First-principles data

At the r²SCAN+SOC level, electrons in SnGeS2 (Pmc21) (remark: The undoped crystal's own electrons and holes change the coefficient by 10 μV/K or more up to 10¹⁸ per cm³ at 900 K, and the second set's often at heavier doping and lower temperature too. Those values hang on the gap, and on giving electrons and holes the same relaxation time. r2SCAN usually makes a gap too narrow. HSE06 gives these bands a gap of 1.28 eV) shows a Seebeck coefficient (1e+18 cm⁻³ doping, 600 K) of -575 μV K⁻¹, a Seebeck coefficient (1e+19 cm⁻³ doping, 600 K) of -379 μV K⁻¹, a Seebeck coefficient (1e+20 cm⁻³ doping, 600 K) of -196 μV K⁻¹ and a Seebeck coefficient (1e+21 cm⁻³ doping, 600 K) of -84 μV K⁻¹.